We ran PET-OMat-S (machine-learned potential) on cubic CsNa2P (Fm-3m) and found that its lowest optical phonon at the zone centre (negative if imaginary) is 72.80 cm⁻¹.